{"formula": "Cs₄Li₄PoTe₃", "sg": "I4mm", "xc": "DFT (r2SCAN)", "crystallographic density Dx [g/cm³]": 4.396, "mean nearest-neighbour distance [Å]": 3.218, "a [Å]": 7.209, "c lattice constant [Å]": 16.74, "average distance from the Li site to its 4 nearest neighbors [Å]": 2.937}
{"formula": "HgZn₃Te₄", "sg": "R3m", "xc": "DFT (r2SCAN)", "crystallographic density Dx [g/cm³]": 6.232, "mean nearest-neighbour distance [Å]": 2.667, "a [Å]": 4.397, "c lattice constant [Å]": 43.30, "average distance from the Te site to its 4 nearest neighbors [Å]": 2.700}
{"formula": "BiInO₃", "sg": "R3c", "xc": "DFT (r2SCAN)", "crystallographic density Dx [g/cm³]": 8.518, "mean nearest-neighbour distance [Å]": 2.151, "a [Å]": 5.862, "c lattice constant [Å]": 14.61, "average distance from the In site to its 6 nearest neighbors [Å]": 2.188}
{"formula": "ZnAl2Te4", "sg": "I-4", "lab value": "density 4.95 g/cm³ (defect chalcopyrite, structure assignment uncertain), a = 5.904, c = 12.05 Å (defect chalcopyrite, 298 K, structure assignment uncertain)", "xc": "DFT (r2SCAN)", "crystallographic density Dx [g/cm³]": 4.815, "mean nearest-neighbour distance [Å]": 2.641, "a [Å]": 6.042, "c lattice constant [Å]": 11.90, "shortest Zn–X distance (X any atom) [Å]": 2.667}
{"formula": "Be₂CdHgSe₄", "sg": "I4̄", "xc": "hybrid DFT (HSE06)", "crystallographic density Dx [g/cm³]": 6.053, "mean nearest-neighbour distance [Å]": 2.349, "a [Å]": 5.723, "c lattice constant [Å]": 10.84, "average distance from the Se site to its 2 nearest neighbors [Å]": 2.248}
{"formula": "VRu₃B", "sg": "Pm3̄m", "xc": "DFT (r2SCAN)", "crystallographic density Dx [g/cm³]": 9.521, "mean nearest-neighbour distance [Å]": 2.162, "a [Å]": 3.993, "average distance from the V site to its 12 nearest neighbors [Å]": 2.823}
{"formula": "Zn₃S₂Se", "sg": "Pmn2₁", "xc": "DFT (r2SCAN)", "crystallographic density Dx [g/cm³]": 4.563, "mean nearest-neighbour distance [Å]": 2.350, "a [Å]": 3.876, "cell parameter along the b axis [Å]": 11.64, "c lattice constant [Å]": 5.471, "average distance from the Zn site to its 4 nearest neighbors [Å]": 2.374}
{"formula": "MnTe", "sg": "Cmc21", "lab value": "MnTe (hexagonal, P63/mmc): density 6 g/cm³ (298 K)", "xc": "DFT-PBEsol", "crystallographic density Dx [g/cm³]": 5.226, "mean nearest-neighbour distance [Å]": 2.654, "a [Å]": 4.376, "cell parameter along the b axis [Å]": 7.382, "c lattice constant [Å]": 7.182, "average distance from the Te site to its 4 nearest neighbors [Å]": 2.662}
{"formula": "TiPt₂S₃Se₃", "sg": "P3m1", "xc": "r2SCAN+D3(BJ)", "crystallographic density Dx [g/cm³]": 7.011, "mean nearest-neighbour distance [Å]": 2.457, "a [Å]": 3.571, "c lattice constant [Å]": 16.54, "average distance from the Ti site to its 6 nearest neighbors [Å]": 2.554}
{"formula": "LaMgAsO", "sg": "P4/nmm", "xc": "hybrid DFT (HSE06)", "crystallographic density Dx [g/cm³]": 5.182, "mean nearest-neighbour distance [Å]": 2.522, "a [Å]": 4.201, "c lattice constant [Å]": 9.229, "average distance from the Mg site to its 8 nearest neighbors [Å]": 2.810}
{"formula": "HfFe4Pd", "sg": "F-43m", "xc": "DFT (r2SCAN)", "crystallographic density Dx [g/cm³]": 10.28, "mean nearest-neighbour distance [Å]": 2.578, "a [Å]": 6.899, "average distance from the Hf site to its 16 nearest neighbors [Å]": 2.892}
{"formula": "Nb₄V₂CN", "sg": "P3̄m1", "xc": "DFT (r2SCAN)", "crystallographic density Dx [g/cm³]": 7.241, "mean nearest-neighbour distance [Å]": 2.346, "a [Å]": 3.074, "c lattice constant [Å]": 14.00, "average distance from the Nb site to its 3 nearest neighbors [Å]": 2.188}
{"formula": "Ni₆FeSb", "sg": "Cmmm", "xc": "DFT (r2SCAN)", "crystallographic density Dx [g/cm³]": 9.354, "mean nearest-neighbour distance [Å]": 2.501, "a [Å]": 5.119, "cell parameter along the b axis [Å]": 7.113, "c lattice constant [Å]": 5.166, "average distance from the Fe site to its 12 nearest neighbors [Å]": 2.533}
{"formula": "TiIrRhAl", "sg": "I4̄m2", "xc": "DFT (r2SCAN)", "crystallographic density Dx [g/cm³]": 10.87, "mean nearest-neighbour distance [Å]": 2.648, "a [Å]": 4.123, "c lattice constant [Å]": 6.649, "average distance from the Al site to its 12 nearest neighbors [Å]": 2.737}
{"formula": "Li₂HgSnTeSe₃", "sg": "Cm", "xc": "DFT (r2SCAN)", "crystallographic density Dx [g/cm³]": 5.210, "mean nearest-neighbour distance [Å]": 2.584, "a [Å]": 8.651, "cell parameter along the b axis [Å]": 8.500, "c lattice constant [Å]": 7.403, "conventional unit cell angle β [degrees]": 125.2}
{"formula": "CaPS2Br", "sg": "C2/m", "xc": "r2SCAN+D3(BJ)", "crystallographic density Dx [g/cm³]": 2.866, "mean nearest-neighbour distance [Å]": 2.419, "a [Å]": 13.54, "cell parameter along the b axis [Å]": 3.721, "c lattice constant [Å]": 9.902, "conventional unit cell angle β [degrees]": 92.37}